Simulation summary

formula & system & method & remark & binding-energy separation between the Si 2p core level and the VBM of Si (calibrated with one measured line) [eV] \\
\hline
HfSiO4 on Si(001) & mean line of the regular Si atoms inside the amorphous HfSiO4 in a stack & r2SCAN ΔSCF on HSE06 geometries & one small model of the interface; includes this model's interface dipole & 102.76 \\